Computed values

α-cristobalite SiO2(101) surface with 4.9 single silanol groups per nm², C atom (in C3H7Cl2HfO; bonded to 3 H and C; one of 2 alike) of the adsorbed product of the step O-HfCl3* + iPrOH → O-HfCl2(OiPr)* + HCl (earlier: HfCl4 binds at O-H and loses Cl as HCl), coverage = 0.61/nm2 | HSE06 ΔSCF on r2SCAN+rVV10 geometries (remark: its lab check passed, but had no case like this; the product may have lower forms) | C 1s core-level binding energy (CLBE, from the surface's pre-adsorption vacuum level, aligned to one measured peak): 290.00 eV